Computed values

Crystal; Space group; Case; Theory; Remark; Result; measured
Sn3SSe2; Cmcm; -; PBE0; doubtful: it includes the strain energy of another functional's geometry; energy relative to the I4/mmm order -1.052 meV/atom; -
perovskite TlMnF3; -; -; PBE; -; net magnetic moment 0.00 μB/atom; -
SiO2; I-4, tetragonal; -0.75% biaxial strain in the (110) plane; HSE06@PBE; -; calculated band gap 7.49 eV; unstrained SiO2 (amorphous): band gap = 8.9 eV (approximate)
HfSi3O8; C2, monoclinic; at 9 GPa; GLLB-SC; -; calculated smallest direct gap 7.134 eV; -